Simulation summary

formula, symmetry, method, remark, calculated band gap Eg [eV], measured
tetragonal Nb5Au2, "I4/mmm, no. 139", DFT (r2SCAN), -, 0.00, -
cubic Mg2Sn3Se6S2, "P213, no. 198", hybrid DFT (HSE06), -, 1.51, -
CsSr3Mg7Al9N16, P1, hybrid DFT (HSE06), -, 3.66, -
tetragonal SmLuO2I2, "P4mm, no. 99", DD-r2SCANH, 4f levels left out, 5.06, -
orthorhombic Cu2ZnSiTe4, "Pmn21, no. 31", hybrid DFT (HSE06), -, 1.17, "Cu2ZnSiTe4 (tetragonal, I-42m): band gap 1.47 eV"
orthorhombic Cs2MgCd2Te4, "Ibam, no. 72", r2SCAN+rVV10, -, 2.47, -
orthorhombic ordered Mg0.5Zn0.5O, "Pna21, no. 33", DD-RSH-CAM with spin-orbit coupling, -, 5.74, "Mg0.5Zn0.5O (alloy): band gap 4.5 eV (film, metastable solid solution)"
orthorhombic Ba5Mo3S11, "Aem2, no. 39", hybrid DFT (HSE06), -, 1.03, -
hexagonal HgGe10, "P6/mmm, no. 191", r2SCAN+rVV10, -, 0.94, -
monoclinic Cs12Ag6Bi5AuCl36, "C2/m, no. 12", HSEsol, -, 0.90, -
triclinic Cs3BaSiAsS3, "P1, no. 1", HSE06+D3, -, 2.54, -
Ta2Ag, C2/m, DFT (r2SCAN), -, 0.00, -
cubic La3AsTe3, "P213, no. 198", hybrid DFT (HSE06), -, 1.29, -
trigonal LiAg3F2, "P-3m1, no. 164", DFT (r2SCAN), -, 0.00, -
orthorhombic Na3SbO, "Cmc21, no. 36", hybrid DFT (HSE06), -, 1.42, -
Ba7S3F8, R-3m, hybrid DFT (HSE06), -, 4.48, -
SrInGe4N7, P63mc, DD-RSH-CAM with spin-orbit coupling, -, 3.32, -
monoclinic Cs3AsO, "Cm, no. 8", hybrid DFT (HSE06), -, 1.11, -
TiO2, Pm-3m, DFT (r2SCAN), -, 3.16, TiO2 (phase not stated): band gap 3.05 eV (above 800 K)
Zr5Pd5Cu2Au8, P2/c, DFT (r2SCAN), -, 0.00, -
BaMgTe2, R-3m, hybrid DFT (HSE06), -, 2.09, -
CsAg7Cd8, P-31m, r2SCAN+rVV10, -, 0.00, -
orthorhombic LiCaAs, "Pnma, no. 62", hybrid DFT (HSE06), -, 1.80, -
K3TlNbO3F3, P4mm, DD-r2SCANH with spin-orbit coupling, -, 4.52, -